{"compound": "amorphous InGaZnO4 of low density (5.53 g/cm³)", "system": "Ga atom (bonded to 4 O; 3.09 Å from the defect) at an O vacancy holding two H (charge 0; as two H on metals; the missing O was bonded to 3 In and 1 Ga; nearest metals Ga at 1.9 Å, In at 2.3 Å, In at 2.4 Å, In at 2.8 Å and In at 3.6 Å)", "method": "r2SCAN", "remark": "not checked against measurements; a learned potential made the glass; includes a lasting rearrangement of the glass; with the core hole its sign may differ", "initial-state Ga 1s binding-energy shift (relative to its element's mean in the defect-free film) [eV]": 0.09, "initial-state Ga 1s binding-energy shift (relative to the same atom without the defect) [eV]": -0.06}